Crystal; Space group; System; Functional; ρ_ph(300 K) in the ab plane [μΩ·cm]; Phonon-limited resistivity along the c axis at 300 K [μΩ·cm]; λ_e-ph; Mean free path l_e of conduction electrons at 300 K [nm]
Pt2Ga2Al; P-3m1; on the lattice of Ni2Ga2Al; DFT (PBEsol); 4.616; 6.471; 0.171; 29.80
Al3 Au1 Mg3 Si2; P-62m; -; DFT (r2SCAN); 24.05; 19.34; 0.273; 12.59
Al3 Zn2; R-3m; -; DFT (r2SCAN); 4.948; 4.611; 0.489; 14.93
Ag3 Mg2 Sc2; R-3m; on the lattice of Mg2Sc2Pt3; DFT (PBEsol); 30.18; 24.83; 0.294; 7.143
NbPdGa; P-6m2; -; DFT (r2SCAN); 123.7; 62.77; 0.637; 2.248
Ga2 La1 Si2; P-3m1; -; DFT (r2SCAN); 29.67; 91.26; 0.558; 5.404
Ag1 Ca2 Cd1; P4/mmm; on the lattice of Ca2AgIn; DFT (PBEsol); 12.67; 13.06; 0.358; 8.424
Ti3IrGa5; P-62m; on the lattice of Zr3IrGa5; DFT (PBEsol); 162.1; 111.0; 0.657; 1.743
LuNiCuZn; R3m; -; DFT (r2SCAN); 9.892; 24.08; 0.386; 8.046
Ge1 N2 Nb4 Si1; P-6m2; -; DFT (r2SCAN); 51.56; 36.84; 0.969; 3.174
Pd1 Sr2 Zn1; R3m; -; DFT (r2SCAN); 12.54; 15.87; 0.196; 14.67
BaAu2Ga2; I4/mmm; -; DFT (r2SCAN); 26.89; 63.75; 0.854; 4.195
Ca1 La2 Te3; P-3m1; -; DFT (r2SCAN); 43.88; 210.0; 0.358; 5.165
As1 C2 Ga1 Ta4; P-6m2; -; DFT (r2SCAN); 14.43; 64.57; 0.366; 8.364
Au1 In1 Sn1; P4_2/mmc; -; DFT (r2SCAN); 12.99; 14.42; 0.492; 10.28
Ir2 Ni1 Ti3 Zn3; P-62m; on the lattice of Ti3Ir2NiAl3; DFT (r2SCAN); 119.2; 106.2; 0.567; 2.540
Nb2NiAl8; P4/mmm; -; DFT (r2SCAN); 36.83; 43.89; 0.690; 4.062
HfPtZn4; P6/mmm; -; DFT (r2SCAN); 19.37; 13.17; 0.313; 11.21
Al1 Cu1 Mg1; I4mm; on the lattice of MgZnAl; DFT (PBEsol); 10.20; 10.67; 0.556; 8.799
Cu1 In3 La1; I4mm; -; DFT (r2SCAN); 17.80; 33.98; 0.354; 10.59
Hf3ZrN4; P4/mmm; -; DFT (r2SCAN); 15.73; 18.71; 0.919; 4.341
C1 N2 Ta3 Zr3; P3m1; -; DFT (r2SCAN); 58.86; 77.26; 0.489; 5.001
Ta3Mo3Sb2; R32; on the lattice of V3Mo3Sb2; DFT (r2SCAN); 18.47; 17.94; 0.387; 7.006
HfZrAg2Cu2Al2; P-4m2; -; DFT (r2SCAN); 22.84; 23.73; 0.477; 5.821
C2 Sb1 Te1 Ti4; P-6m2; on the lattice of Hf4C2SbTe; DFT (PBEsol); 43.13; 95.13; 0.487; 3.487
Ba1 Cu4 Sr1; P6/mmm; -; DFT (r2SCAN); 11.85; 31.55; 0.260; 12.77
Al1 Nb1 W2; P4_2/mmc; -; DFT (r2SCAN); 61.93; 41.00; 0.349; 6.105
Al3 Ge1 Sr2; R-3m; on the lattice of Sr2Al3Sn; DFT (r2SCAN); 35.04; 43.13; 0.695; 4.985
Mo1 Pd1 Ti2; P4/mmm; -; DFT (r2SCAN); 18.62; 26.97; 0.473; 7.506
Mg1 Nb2 Si2; P4/mbm; -; DFT (r2SCAN); 54.02; 17.16; 0.374; 5.897
As2 Ba1 Ru1 Ti1; I-4m2; -; DFT (PBEsol); 36.16; 158.3; 0.542; 5.133
As1 Au1 N2 Ti4; P-6m2; -; DFT (r2SCAN); 28.89; 63.65; 0.313; 6.206